Calculated properties

With r2SCAN, we obtain for YNi3ZnAl in P2/m a mean Bader charge (Y) of 1.69 e, a mean Bader charge (Ni) of -0.95 e, a mean Bader charge (Zn) of -0.40 e and a mean Bader charge (Al) of 1.54 e. With r2SCAN+rVV10, we obtain for CsRb2KBr4 (cesium rubidium potassium bromide) in P2/m a mean Bader charge (Cs) of 0.82 e, a mean Bader charge (Rb) of 0.84 e, a mean Bader charge (K) of 0.85 e and a mean Bader charge (Br) of -0.84 e. Calculations on Cs3Ag2CaCl9 in P-3m1 with r2SCAN+rVV10 yield a mean Bader charge (Cs) of 0.88 e, a mean Bader charge (Ag) of 0.85 e, a mean Bader charge (Ca) of 1.57 e and a mean Bader charge (Cl) of -0.66 e. With r2SCAN, we obtain for Zn3Ga2Cr12S24 (zinc gallium chromium sulfide) in I-4m2 a mean Bader charge (Zn) of 0.98 e, a mean Bader charge (Ga) of 1.34 e, a mean Bader charge (Cr) of 1.42 e and a mean Bader charge (S) of -0.94 e. Calculations on the Ba-Cd-Ga compound Ba2CdGa7 in P-4m2 with r2SCAN yield a mean Bader charge (Ba) of 1.21 e, a mean Bader charge (Cd) of -0.17 e and a mean Bader charge (Ga) of -0.32 e. Calculations on C15H17N5O2 in P-1 with r2SCAN+rVV10 yield a mean Bader charge (C) of 0.37 e, a mean Bader charge (H) of 0.05 e, a mean Bader charge (O) of -1.20 e and a mean Bader charge (N) of -0.82 e. With r2SCAN, we obtain for PaCoGeH in P-6m2 a mean Bader charge (Pa) of 1.71 e, a mean Bader charge (Co) of -0.37 e, a mean Bader charge (Ge) of -0.89 e and a mean Bader charge (H) of -0.46 e. Calculations on the Ti-Nb-Al compound Ti2NbAl in Cmcm with r2SCAN yield a mean Bader charge (Ti) of 0.82 e, a mean Bader charge (Nb) of -0.70 e and a mean Bader charge (Al) of -0.94 e. Calculations on La12Fe5C15 (lanthanum iron carbide) in P-62m with r2SCAN yield a mean Bader charge (La) of 1.55 e, a mean Bader charge (Fe) of 0.39 e and a mean Bader charge (C) of -1.37 e. Calculations on LaPt2InSi (lanthanum platinum indium silicide) in P4/nmm with r2SCAN yield a mean Bader charge (La) of 1.69 e, a mean Bader charge (Pt) of -1.46 e, a mean Bader charge (In) of 0.30 e and a mean Bader charge (Si) of 0.93 e. With r2SCAN, we obtain for the Y-Ni-Cu-Sn compound Y2Ni3CuSn4 in P-4m2 a mean Bader charge (Y) of 1.72 e, a mean Bader charge (Ni) of -0.71 e, a mean Bader charge (Cu) of -0.40 e and a mean Bader charge (Sn) of -0.22 e. Calculations on HfFeSb (hafnium iron antimonide) in P-62m with r2SCAN yield a mean Bader charge (Hf) of 1.42 e, a mean Bader charge (Fe) of -0.13 e and a mean Bader charge (Sb) of -1.29 e.